A neutral S-site vacancy (site 3 of 8) in trigonal Cd3Hg2Zn3S8 (space group P3m1) (48-site supercell, all Δμ = 0 relative to the elemental phases) was studied in SevenNet-0 (machine-learned potential), where its formation enthalpy equals 1.41 eV. Within BEEF-vdW, a neutral N-site vacancy in tetragonal Sr2PtNSb (space group P4/mmm) (30-site supercell, all Δμ = 0 relative to the elemental phases) is found to have a formation enthalpy of 1.72 eV.